First-principles data

Within LDA, IrNi<sub>5</sub>Zn<sub>4</sub> [No. 123] is found to have a mean density of states in a window of roughly ±0.2 eV centred on E<sub>F</sub> of 0.620 states/eV per atom.

A freestanding sheet of NaOsOCl<sub>4</sub> [No. 12] (2 monolayers) was studied in rev-vdW-DF2 (remark: doubtful), where its mean density of states in a window of roughly ±0.2 eV centred on E<sub>F</sub> equals 0.739 states/eV per atom, its DOS spin polarization near E<sub>F</sub> equals -9.23 % and its maximum atom-resolved spin moment equals 0.166 μ_B.

the (110) HfTi<sub>2</sub>Se surface [No. 63] (9.9 Å thick film) was studied in r2SCAN, where its mean density of states in a window of roughly ±0.2 eV centred on E<sub>F</sub> equals 0.699 states/eV per atom.

A sheet of TiTe5 [Cmcm] (1 layer) was studied in optB86b-vdW, where its mean density of states in a window of roughly ±0.2 eV centred on E<sub>F</sub> equals 0.133 states/eV per atom.

The (010) surface of AuAg4Al [Cmmm] (18.8 Å film) was studied in MS0, where its mean density of states in a window of roughly ±0.2 eV centred on E<sub>F</sub> equals 0.311 states/eV per atom.

the (10-10) Ru<sub>3</sub>CuAl<sub>2</sub> surface [No. 164] (14.5 Å thick film) was studied in HSE12s, where its mean density of states in a window of roughly ±0.2 eV centred on E<sub>F</sub> equals 0.647 states/eV per atom.

Within LDA, the (001) PtGeSb surface [No. 14] (8.8 Å thick film) is found to have a mean density of states in a window of roughly ±0.2 eV centred on E<sub>F</sub> of 0.473 states/eV per atom.

The (100) surface of Ca2MgNi2 [Immm] (6.2 Å film) was studied in OFR2 (remark: doubtful), where its mean density of states in a window of roughly ±0.2 eV centred on E<sub>F</sub> equals 0.559 states/eV per atom.